DFT results

Q: What does r2SCAN shifted to the HSE06 gap give for RbLaPtO3 (space group C2/m, no. 12)?
A: The refractive index at long wavelengths is 2.16, the electronic permittivity is 4.65, the refractive index at 589 nm is 2.24, the birefringence at long wavelengths is 0.188, the birefringence at 589 nm is 0.238 and the onset of direct absorption at 1 per μm is 3.59 eV.

Q: What does r2SCAN+rVV10 shifted to the HSE06 gap give for C8H16BrCoN4O5 (space group P21/m)?
A: The refractive index at long wavelengths is 1.77, the electronic permittivity is 3.14, the refractive index at 589 nm is 1.83, the birefringence at long wavelengths is 0.280, the birefringence at 589 nm is 0.334 and the Abbe number is 18.

Task: estimate the r2SCAN+rVV10 shifted to the HSE06 gap result for La3ScSe6 (space group Pnnm, no. 58).
Answer: refractive index at long wavelengths 2.84, electronic permittivity 8.04, refractive index at 589 nm 3.15, birefringence at long wavelengths 0.033, birefringence at 589 nm 0.032 and onset of direct absorption at 1 per μm 1.63 eV

Task: estimate the r2SCAN shifted to the HSE06 gap result for Sc6CrO12 (space group R-3, no. 148).
Answer: refractive index at long wavelengths 2.59, electronic permittivity 6.69, refractive index at 589 nm 3.83, birefringence at long wavelengths 0.012, birefringence at 589 nm 0.176 and onset of direct absorption at 1 per μm 1.99 eV

Task: estimate the r2SCAN+rVV10 shifted to the HSE06 gap result for RbAlS3 (space group Cc, no. 9).
Answer: refractive index at long wavelengths 1.95, electronic permittivity 3.79, refractive index at 589 nm 2.00, birefringence at long wavelengths 0.191, birefringence at 589 nm 0.213 and Abbe number 25

Q: What does r2SCAN+U+rVV10 shifted to the HSE06 gap give for BaSr2MnBr8 (space group P2/m)?
A: The refractive index at long wavelengths is 1.77, the electronic permittivity is 3.15, the refractive index at 589 nm is 1.81, the birefringence at long wavelengths is 0.026, the birefringence at 589 nm is 0.027 and the Abbe number is 33.

Q: What does r2SCAN+rVV10 shifted to the HSE06 gap give for C12H13NO2 (space group P21, no. 4)?
A: The refractive index at long wavelengths is 1.68, the electronic permittivity is 2.83, the refractive index at 589 nm is 1.71, the birefringence at long wavelengths is 0.134, the birefringence at 589 nm is 0.152 and the Abbe number is 34.

Q: What does r2SCAN+rVV10 shifted to the HSE06 gap give for GaGeS (space group R-3m)?
A: The refractive index at long wavelengths is 2.90, the electronic permittivity is 8.43, the refractive index at 589 nm is 3.16, the birefringence at long wavelengths is 0.096, the birefringence at 589 nm is 0.086 and the onset of direct absorption at 1 per μm is 1.33 eV.

Q: What does r2SCAN shifted to the HSE06 gap give for Sr4CaO5 (space group I4/m, no. 87)?
A: The refractive index at long wavelengths is 1.82, the electronic permittivity is 3.33, the refractive index at 589 nm is 1.86, the birefringence at long wavelengths is 0.001, the birefringence at 589 nm is 0.001 and the Abbe number is 38.

Q: What does r2SCAN shifted to the HSE06 gap give for zinc tetracyanoplatinate (space group P42/mcm, no. 132)?
A: The refractive index at long wavelengths is 1.70, the electronic permittivity is 2.88, the refractive index at 589 nm is 1.73, the birefringence at long wavelengths is 0.137, the birefringence at 589 nm is 0.146 and the Abbe number is 31.

Task: estimate the r2SCAN+rVV10 shifted to the HSE06 gap result for Ca2GeSe4 (space group P21, no. 4).
Answer: refractive index at long wavelengths 2.47, electronic permittivity 6.10, refractive index at 589 nm 2.66, birefringence at long wavelengths 0.048, birefringence at 589 nm 0.063 and onset of direct absorption at 1 per μm 2.77 eV

Q: What does r2SCAN shifted to the HSE06 gap give for Ba4BiInO8 (space group Cmmm, no. 65)?
A: The refractive index at long wavelengths is 2.05, the electronic permittivity is 4.18, the refractive index at 589 nm is 2.13, the birefringence at long wavelengths is 0.038, the birefringence at 589 nm is 0.039 and the Abbe number is 15.